Formula	System	Theory	Remark	net GPC (Sc, 100 °C) [atoms/nm²]	net GPC (Sc, 200 °C) [atoms/nm²]	net GPC (Sc, 300 °C) [atoms/nm²]	net GPC (Sc, 400 °C) [atoms/nm²]
thermal ALD of ScSi with a ScBr3 half-cycle followed by a SiH3Cl half-cycle on Sc/Si-terminated ScSi(010), axis setting c < a < b	doses: 10 Pa for 2 s then 100 Pa for 10 s, with 5 s purges	a mean-field microkinetic model on r2SCAN+rVV10//rev-vdW-DF2 (worse than guessing on published processes)	this model missed its lab check; the model has no silicide that is richer in Si; some by-products' volatility is assumed; no growth of ScSi; that may be false, as this functional puts deposition too far uphill	0.00	0.00	0.00	0.00